First-principles data

| Formula | System | Theory | Result |
|---|---|---|---|
| the third transition state in the aqueous cleavage of the Si-N bond of Si(NH2)(OH)2-N(SiH3)2 (a cluster model of silicon nitride) by OH⁻ | 3 further explicit waters, etchant at 1 mol/L, associative path; at this point: H transfer | ωB97M-V/SMD//B3LYP-D4 | WBI of the Si–N bond to the leaving group 0.61; central Si atomic charge (IAO) 1.79 e; q_IAO(leaving N) -1.35 e |
| first intermediate in the aqueous cleavage of the Si-N bond of Si(OH)2-NH in the ring Si(OH)2NH(SiH2NH)2 (a cluster model of silicon nitride) by H3PO4 | 3 further explicit waters, etchant at 1 mol/L, associative path; at this point: adduct | ωB97M-V/SMD//B3LYP-D4 | WBI of the Si–N bond to the leaving group 0.74; central Si atomic charge (IAO) 1.80 e; q_IAO(leaving N) -1.19 e |
| first intermediate in the aqueous cleavage of the Si-N bond of Si(NHSiH3)F2-NHSiH3 (a cluster model of silicon nitride) by HF with H3O⁺ | 3 further explicit waters, etchant at 1 mol/L, its parts already together, associative path; at this point: adduct | ωB97M-V/SMD//B3LYP-D4 | WBI of the Si–N bond to the leaving group 0.80; central Si atomic charge (IAO) 1.91 e; q_IAO(leaving N) -1.19 e |
| second transition state in the aqueous cleavage of the Si-N bond of SiH3-NHSiH3 (a cluster model of hydrogen-rich nitride or polysilazane) by water (helped by H3PO4) | 3 further explicit waters, etchant at 1 mol/L, associative path; at this point: Si-N breaks and H transfer | ωB97M-V/SMD//B3LYP-D4 | WBI of the Si–N bond to the leaving group 0.33; central Si atomic charge (IAO) 0.95 e; q_IAO(leaving N) -0.95 e |
| second transition state in the aqueous cleavage of the Si-N bond of Si(NH2)2(OH)-NH2 (a cluster model of silicon nitride) by water | 3 further explicit waters, in pure water, associative path; at this point: Si-N breaks | ωB97M-V/SMD//B3LYP-D4 | WBI of the Si–N bond to the leaving group 0.21; central Si atomic charge (IAO) 1.79 e; q_IAO(leaving N) -0.82 e |
| the second transition state in the aqueous cleavage of the Si-N bond of SiF3-NHSiH3 (a cluster model of silicon nitride) by acid hydrolysis with H3O⁺ | 3 further explicit waters, etchant at 1 mol/L, associative path; at this point: 2 H transfers | ωB97M-V/SMD//B3LYP-D4 | WBI of the Si–N bond to the leaving group 0.65; central Si atomic charge (IAO) 2.02 e; q_IAO(leaving N) -1.09 e |
| first transition state in the aqueous cleavage of the Si-N bond of Si(NH2)(OH)2-N(SiH3)2 (a cluster model of silicon nitride) by water | 3 further explicit waters, in pure water, associative path; at this point: Si-O forms and 2 H transfers | ωB97M-V/SMD//B3LYP-D4 | WBI of the Si–N bond to the leaving group 0.68; central Si atomic charge (IAO) 1.80 e; q_IAO(leaving N) -1.34 e; Wiberg bond index (WBI) for the incipient Si–O bond 0.40 |
| second intermediate for Si-N bond breaking in silicon nitride wet etching (cluster model Si(NH₂)F₂-N(SiH₃)₂, aqueous, H2O attack assisted by H₃PO₄) | 3 further explicit waters, etchant at 1 mol/L, associative path; at this point: adduct | ωB97M-V/SMD//B3LYP-D4 | WBI of the Si–N bond to the leaving group 0.80; central Si atomic charge (IAO) 1.90 e; q_IAO(leaving N) -1.31 e; Si–O Wiberg index for the newly created bond 0.66 |
| first transition state in the aqueous cleavage of the Si-N bond of Si(NHSiH3)(NH2)2-NHSiH3 (a cluster model of silicon nitride) by water | 3 further explicit waters, in pure water, associative path; at this point: Si-O forms | ωB97M-V/SMD//B3LYP-D4 | WBI of the Si–N bond to the leaving group 0.74; central Si atomic charge (IAO) 1.74 e; q_IAO(leaving N) -1.19 e; Wiberg bond index (WBI) for the incipient Si–O bond 0.14 |
| the third intermediate in the aqueous cleavage of the Si-N bond of Si(NH2)3-NHSi(CH3)3 (a cluster model of SiCN) by acid hydrolysis with H3O⁺ | 3 further explicit waters, etchant at 1 mol/L, associative path; at this point: adduct | ωB97M-V/SMD//B3LYP-D4 | WBI of the Si–N bond to the leaving group 0.70; central Si atomic charge (IAO) 1.74 e; q_IAO(leaving N) -1.16 e; Si–O Wiberg index for the newly created bond 0.75 |
| second intermediate in the aqueous cleavage of the Si-N bond of SiF3-NHSiH3 (a cluster model of silicon nitride) by NH2OH (by its O) | 3 further explicit waters, etchant at 1 mol/L, associative path; at this point: adduct | ωB97M-V/SMD//B3LYP-D4 | WBI of the Si–N bond to the leaving group 0.78; central Si atomic charge (IAO) 1.95 e; q_IAO(leaving N) -1.20 e; Si–O Wiberg index for the newly created bond 0.60 |
| second transition state in the aqueous cleavage of the Si-N bond of Si(NHSiH3)2F-NHSiH3 (a cluster model of silicon nitride) by HF with H3PO4 | 3 further explicit waters, etchant at 1 mol/L, its parts already together, associative path; at this point: 2 H transfers | ωB97M-V/SMD//B3LYP-D4 | WBI of the Si–N bond to the leaving group 0.55; central Si atomic charge (IAO) 1.85 e; q_IAO(leaving N) -0.95 e |